Crystal	Symmetry	Case	Theory	Remark	Result
BeAg2SnSe4	I-4	(100) surface, 14.7 Å film	r2SCAN	doubtful: the k-mesh, or the interpolation on it, may be too coarse	electron work function 5.5 eV
In2B3N5	Cm	neutral N vacancy (site 4 of 5), 30-atom cell, from the pure elements	PET-OMat-S (machine-learned potential)	-	formation energy E_f 0.3 eV
As1 Cs1 Mn1	P4/nmm	Al dopant on a Mn site, substituted fraction x = 1/8	PET-OMat-S (machine-learned potential)	doubtful: the cell's symmetry or starting geometry may have kept it from a lower structure	energy of substitution -0.6 eV
Cr1 Cu2 S4	P-42m	-	rVV10	-	K0 32 GPa